DFT results

Compound; Symmetry; Case; Functional; Volume [Å³/atom]
SiGe₅; I4̄m2; -; PBEsol; 22
Rb3NaCo2F8; P-3m1; -; PBE+U; 19
TiCoSi; Pnma; -; LDA; 12
Pb4SnSe5; I4/mmm; -; PBE; 29
Pd₃La₃TlGa₂; P6̄; -; PET-OMAD-S (machine-learned potential); 22
InGaN₂; P3m1; -; PW91; 14
Al2PAs; R3m; -1% biaxial strain in the (0001) plane; PBEsol; 21
SnSi5C2; Cm; -; MACE-MPA-0 (machine-learned potential); 16